Calculated properties

We ran vdW-DF-cx on TaSnPt2Te8 (P2/m) (+0.75% biaxial strain in the (001) plane) and found that its computed band gap E_g is 0.00 eV.
We ran DFT-PBE on ordered MgS0.5Te0.5 (P3m1, trigonal) (under biaxial strain of -2% in the (11-20) plane) and found that its computed band gap E_g is 1.48 eV.